Relaxed structures from a DFT study of the reaction Mo(N(CH3)2)4* + H* → Mo(N(CH3)2)3* + HN(CH3)2* on Si-terminated tetragonal MoSi2(112) precovered with 4.8 H per nm²

They can include metastable forms and reference structures, such as a clean host or a free molecule. Learned potentials proposed many of the starting structures, and made any amorphous part.

A slab (H8Mo32Si80), relaxed in rev-vdW-DF2 with the first 64 atoms held:
120
Lattice="12.8556 0 0 -0.0108 12.8556 0 0 0 27.5" pbc="T T F"
Si 0.033 0.033 6
Si 6.461 0.033 6
Si 3.244 3.247 6
Si 9.672 3.247 6
Si 0.028 6.461 6
Si 6.456 6.461 6
Si 3.239 9.675 6
Si 9.667 9.675 6
Si 4.03 0.817 6.673
Si 10.458 0.817 6.673
Si 0.814 4.031 6.673
Si 7.242 4.031 6.673
Si 4.025 7.245 6.673
Si 10.453 7.245 6.673
Si 0.808 10.459 6.673
Si 7.236 10.459 6.673
Mo 1.63 1.631 7.321
Mo 8.058 1.631 7.321
Mo 4.841 4.845 7.321
Mo 11.269 4.845 7.321
Mo 1.624 8.059 7.321
Mo 8.052 8.059 7.321
Mo 4.836 11.273 7.321
Mo 11.263 11.273 7.321
Si 5.657 2.445 7.968
Si 12.085 2.445 7.968
Si 2.44 5.659 7.968
Si 8.868 5.659 7.968
Si 5.652 8.873 7.968
Si 12.079 8.873 7.968
Si 2.435 12.087 7.968
Si 8.863 12.087 7.968
Si 0.015 0.015 8.641
Si 6.443 0.015 8.641
Si 3.226 3.229 8.641
Si 9.654 3.229 8.641
Si 0.01 6.443 8.641
Si 6.438 6.443 8.641
Si 3.221 9.657 8.641
Si 9.649 9.657 8.641
Mo 4.042 0.829 9.289
Mo 10.47 0.829 9.289
Mo 0.826 4.043 9.289
Mo 7.253 4.043 9.289
Mo 4.037 7.257 9.289
Mo 10.465 7.257 9.289
Mo 0.82 10.471 9.289
Mo 7.248 10.471 9.289
Si 1.642 1.643 9.937
Si 8.069 1.643 9.937
Si 4.853 4.857 9.937
Si 11.281 4.857 9.937
Si 1.636 8.071 9.937
Si 8.064 8.071 9.937
Si 4.847 11.285 9.937
Si 11.275 11.285 9.937
Si 5.639 2.427 10.609
Si 12.066 2.427 10.609
Si 2.422 5.641 10.609
Si 8.85 5.641 10.609
Si 5.633 8.855 10.609
Si 12.061 8.855 10.609
Si 2.417 12.069 10.609
Si 8.845 12.069 10.609
Mo 0.013 0.017 11.258
Mo 6.441 0.01 11.256
Mo 3.221 3.239 11.256
Mo 9.659 3.242 11.267
Mo 6.453 6.442 11.259
Mo 0.009 6.463 11.264
Mo 9.662 9.645 11.268
Mo 3.217 9.653 11.254
Si 0.816 4.02 11.847
Si 4.013 7.243 11.843
Si 4.026 0.811 11.865
Si 10.455 0.814 11.865
Si 7.235 4.03 11.869
Si 10.456 7.24 11.877
Si 0.806 10.46 11.873
Si 7.228 10.456 11.864
Si 8.053 1.62 12.747
Si 11.263 4.852 12.739
Si 1.622 8.056 12.743
Si 11.257 11.283 12.733
Si 1.636 1.624 12.759
Si 4.857 4.83 12.757
Si 8.035 8.061 12.753
Si 4.834 11.282 12.763
Mo 5.633 2.406 13.121
Mo 2.413 12.065 13.114
Mo 8.836 12.057 13.127
Mo 12.049 2.409 13.17
Mo 2.398 5.619 13.182
Mo 8.837 5.62 13.216
Mo 5.618 8.841 13.158
Mo 12.048 8.859 13.213
Si 0.04 0.004 13.847
Si 3.27 3.235 13.85
Si 9.671 3.196 13.85
Si 3.23 9.69 13.84
Si 9.623 9.707 13.844
Si 6.454 0.053 13.857
Si 6.469 6.409 13.858
Si 12.818 6.476 13.856
Si 0.643 4.083 14.308
Si 4.069 7.143 14.297
Si 10.466 0.694 14.487
Si 3.947 0.822 14.467
Si 7.287 3.834 14.483
Si 10.255 7.358 14.495
Si 0.854 10.382 14.492
Si 7.137 10.495 14.469
H 9.255 5.827 14.912
H 12.246 9.232 14.918
H 3.98 0.835 15.976
H 10.509 0.751 15.995
H 7.311 3.926 15.989
H 10.359 7.426 15.99
H 0.929 10.448 15.991
H 7.179 10.462 15.978
